DFT results

TlBa2TeO6 in R-3 was studied in r²SCAN, from the optical spectrum, where its plasma energy of the free electrons equals 2.83 eV. Within PBEsol, SrRhH3 in Pm-3m is found to have a logarithmic mean energy of the phonons that couple of 73.3 meV and a product of λ and the phonons' mean square energy of 1932 meV². gallium arsenate in I-4 was studied in r2SCAN, where its highest vibration at Γ, without the longitudinal shift equals 921 cm⁻¹, its frequency of the strongest Raman line equals 399 cm⁻¹, its scattering efficiency of the strongest Raman line above 50 cm⁻¹ equals 198.1 10⁻⁹ per cm and steradian, its scattering efficiency of all the Raman lines above 50 cm⁻¹, longitudinal ones aside equals 317.2 10⁻⁹ per cm and steradian and its share of the strongest Raman line in the area of all above 50 cm⁻¹, longitudinal ones aside equals 62 %. CuZr3Te6 in C2/m was studied in PBEsol, where its volume equals 27.6 Å³ per atom.